Simulation summary

MnFe2Al3 [Pmmm], double counting: fixed, bands: r2scan, kelvin: 600
functional: r2SCAN+DMFT at 600 K with a fixed double counting
magnetic ions' share of the states at the poorer edge of the gap by DMFT, taken as 0 if there is no gap or a wide band sets it: 0.00 %

zinc-blende BeS [F-43m]
functional: derived from diffusion Monte Carlo on cohesion (with LDA's fixed nodes) and from the RPA on formation and cohesion (on r2SCAN's orbitals)
shortfall of the RPA's cohesive energy: 0.12 eV per atom

NaSb3O4I2 [Amm2]
functional: diffusion Monte Carlo on cohesion (with LDA's fixed nodes, against r2SCAN)
correction by diffusion Monte Carlo to the cohesive energy: -0.01 eV per atom

ZnCoF6 [R-3]
functional: r²SCAN
largest atomic moment: 3.34 μB
magnetisation: 0.00 T
lead of parallel spins over the best other order: -23 meV per magnetic atom